Computed values

We ran r²SCAN on orthorhombic TiCu5Zn6 (Immm, orthorhombic) and found that its mean Bader basin volume (Ti) is 10.8 Å³, its mean Bader basin volume (Cu) is 13.2 Å³ and its mean Bader basin volume (Zn) is 13.2 Å³.
When tetragonal NbNi14Sn (P4/mmm, tetragonal) is calculated with r²SCAN, the mean Bader basin volume (Nb) is 12.3 Å³, the mean Bader basin volume (Ni) is 11.2 Å³ and the mean Bader basin volume (Sn) is 14.2 Å³.
When rhombohedral strontium hexafluorozirconate (SrZrF6) (R-3m, rhombohedral) is calculated with r²SCAN, the mean Bader basin volume (Sr) is 17.3 Å³, the mean Bader basin volume (Zr) is 9.8 Å³ and the mean Bader basin volume (F) is 14.4 Å³.
When monoclinic Mn2VSbO6 (P21/c, monoclinic) is calculated with r²SCAN+U, the mean Bader basin volume (Mn) is 10.0 Å³, the mean Bader basin volume (V) is 8.0 Å³, the mean Bader basin volume (Sb) is 8.7 Å³ and the mean Bader basin volume (O) is 11.9 Å³.
We ran r²SCAN+rVV10 on orthorhombic Cs3Na2TiP3 (Cmce, orthorhombic) and found that its mean Bader basin volume (Cs) is 38.5 Å³, its mean Bader basin volume (Na) is 9.8 Å³, its mean Bader basin volume (Ti) is 11.5 Å³ and its mean Bader basin volume (P) is 40.9 Å³.
When monoclinic Rb2Cu2PuS4 (C2/m, monoclinic) is calculated with r²SCAN, the mean Bader basin volume (Rb) is 27.1 Å³, the mean Bader basin volume (Cu) is 13.2 Å³, the mean Bader basin volume (Pu) is 18.8 Å³ and the mean Bader basin volume (S) is 28.2 Å³.
When tetragonal Na2MgGeSe4 (I-42m, tetragonal) is calculated with r²SCAN, the mean Bader basin volume (Na) is 10.4 Å³, the mean Bader basin volume (Mg) is 6.8 Å³, the mean Bader basin volume (Ge) is 14.8 Å³ and the mean Bader basin volume (Se) is 37.0 Å³.
We ran r²SCAN on monoclinic FrAg2F7 (C2/c, monoclinic) and found that its mean Bader basin volume (Fr) is 39.6 Å³, its mean Bader basin volume (Ag) is 14.1 Å³ and its mean Bader basin volume (F) is 16.2 Å³.
We ran r²SCAN+rVV10 on K2PtI2Br4 (I4/mmm) and found that its mean Bader basin volume (K) is 23.2 Å³, its mean Bader basin volume (Pt) is 16.7 Å³, its mean Bader basin volume (I) is 43.5 Å³ and its mean Bader basin volume (Br) is 35.9 Å³.
When monoclinic K2CuFe(CN)6 (C2/m, monoclinic) is calculated with r²SCAN, the mean Bader basin volume (K) is 22.9 Å³, the mean Bader basin volume (Cu) is 9.4 Å³, the mean Bader basin volume (Fe) is 7.8 Å³, the mean Bader basin volume (C) is 10.8 Å³ and the mean Bader basin volume (N) is 20.0 Å³.
When tetragonal CrMn6GaN2 (P4/mmm, tetragonal) is calculated with r²SCAN, the mean Bader basin volume (Cr) is 15.3 Å³, the mean Bader basin volume (Mn) is 12.1 Å³, the mean Bader basin volume (Ga) is 18.4 Å³ and the mean Bader basin volume (N) is 9.7 Å³.
When tetragonal Sr2Ag3Zn5 (P-4m2, tetragonal) is calculated with r²SCAN, the mean Bader basin volume (Sr) is 19.7 Å³, the mean Bader basin volume (Ag) is 24.6 Å³ and the mean Bader basin volume (Zn) is 19.9 Å³.
We ran r²SCAN+rVV10 on tetragonal Sr2CaInN (P4/mmm, tetragonal) and found that its mean Bader basin volume (Sr) is 21.0 Å³, its mean Bader basin volume (Ca) is 16.0 Å³, its mean Bader basin volume (In) is 56.5 Å³ and its mean Bader basin volume (N) is 21.9 Å³.
When orthorhombic zirconium pyroarsenate (ZrAs2O7) (Pnnm, orthorhombic) is calculated with r²SCAN, the mean Bader basin volume (Zr) is 10.0 Å³, the mean Bader basin volume (As) is 7.6 Å³ and the mean Bader basin volume (O) is 18.1 Å³.
When BaDy2Se4 (Pnma) is calculated with r²SCAN+rVV10, the mean Bader basin volume (Ba) is 26.6 Å³, the mean Bader basin volume (Dy) is 16.5 Å³ and the mean Bader basin volume (Se) is 35.0 Å³.
When hexagonal Y10Ga3Bi3 (P-62m, hexagonal) is calculated with r²SCAN, the mean Bader basin volume (Y) is 20.4 Å³, the mean Bader basin volume (Ga) is 37.7 Å³ and the mean Bader basin volume (Bi) is 41.7 Å³.
When Ba4SeS3 (Cmmm) is calculated with r²SCAN+rVV10, the mean Bader basin volume (Ba) is 28.0 Å³, the mean Bader basin volume (Se) is 41.8 Å³ and the mean Bader basin volume (S) is 38.1 Å³.
When orthorhombic ScNiGe2 (Immm, orthorhombic) is calculated with r²SCAN, the mean Bader basin volume (Sc) is 11.6 Å³, the mean Bader basin volume (Ni) is 14.5 Å³ and the mean Bader basin volume (Ge) is 19.2 Å³.
When tetragonal Ca2Pd4BiSb3 (P-4m2, tetragonal) is calculated with r²SCAN, the mean Bader basin volume (Ca) is 15.5 Å³, the mean Bader basin volume (Pd) is 23.1 Å³, the mean Bader basin volume (Bi) is 26.8 Å³ and the mean Bader basin volume (Sb) is 27.0 Å³.
We ran r²SCAN on orthorhombic Ba2AlGe (Amm2, orthorhombic) and found that its mean Bader basin volume (Ba) is 33.1 Å³, its mean Bader basin volume (Al) is 31.8 Å³ and its mean Bader basin volume (Ge) is 42.9 Å³.
When TbCo6Ge6 (P6/mmm) is calculated with r²SCAN, the mean Bader basin volume (Tb) is 14.6 Å³, the mean Bader basin volume (Co) is 11.6 Å³ and the mean Bader basin volume (Ge) is 15.0 Å³.
We ran r²SCAN on rhombohedral Rb2HfW3O12 (R-3m, rhombohedral) and found that its mean Bader basin volume (Rb) is 30.1 Å³, its mean Bader basin volume (Hf) is 9.9 Å³, its mean Bader basin volume (W) is 8.5 Å³ and its mean Bader basin volume (O) is 15.2 Å³.
When tetragonal Cu4AgZn5 (P4/mmm, tetragonal) is calculated with r²SCAN, the mean Bader basin volume (Cu) is 12.8 Å³, the mean Bader basin volume (Ag) is 17.4 Å³ and the mean Bader basin volume (Zn) is 12.4 Å³.
When trigonal Ta3SeI4Br3 (P3m1, trigonal) is calculated with r²SCAN+rVV10, the mean Bader basin volume (Ta) is 14.9 Å³, the mean Bader basin volume (Se) is 28.5 Å³, the mean Bader basin volume (I) is 37.8 Å³ and the mean Bader basin volume (Br) is 31.0 Å³.